DFT results

Calculations on Nb incorporated on the Zn sublattice in rhombohedral zinc indium gallium oxide (ZnInGaO4) (space group #160) (ordered cell, q = +3, no phonon-electron scattering, isotropic average) with r²SCAN + T-matrix and Boltzmann transport (remark: this method missed its lab check on dopants that give free carriers; the defect's scattering is probably a little low; the real, disordered material conducts heat much less well) yield a lattice thermal conductivity at 300 K (1e17 defects/cm³) of 24.7 W/(m K), a lattice thermal conductivity at 300 K (1e18 defects/cm³) of 24.5 W/(m K), a lattice thermal conductivity at 300 K (1e19 defects/cm³) of 23.1 W/(m K), a lattice thermal conductivity at 300 K (1e20 defects/cm³) of 17.6 W/(m K) and a lattice thermal conductivity at 300 K (1e21 defects/cm³) of 9.40 W/(m K).

With HSE06 (partly with r²SCAN force constants) + T-matrix and Boltzmann transport, we obtain for Au incorporated on the C sublattice in 4H-SiC (space group #186) (4H polytype, C(h) site, q = +1, no phonon-carrier scattering, directionally averaged) (remark: the same calculation in r2SCAN missed its lab check on dopants that give free carriers; the defect's scattering is probably a little low; rough, as it's largely extrapolated to long waves; from a small supercell, whose images affect the defect strongly) a lattice thermal conductivity at 300 K (1e21 defects/cm³) of 18.0 W/(m K).